Calculated properties

optB86b-vdW run on L21 Pd2HfGa finished: V/N = 16 Å³/atom